We ran HSE on InTi2C (R3m) and found that its lowest zone-centre optic mode frequency (negative when imaginary) is 94.85 cm⁻¹.